DFT-r2SCAN gives Mg2SiO4 (space group Cmc21) (300 K) an ω at 50% κ_ph accumulation (100 nm grains) of 156 cm-1 and an ω at 90% κ_ph accumulation (100 nm grains) of 399 cm-1. r2SCAN+U gives Mg14CoVO16 (space group Pmmm) (600 K) a phonon thermal conductivity of 15 W/(m K), an isotope-pure lattice thermal conductivity (LTC) of 16 W/(m K), a lattice thermal conductivity at a grain size of 100 nm of 8.8 W/(m K), a thermal diffusivity α (lattice only) of 3.7 mm²/s, an isochoric volumetric heat capacity of 4.09 MJ/(m³ K) and an anharmonic linewidth/frequency (heat-capacity-weighted, %) of 2.0.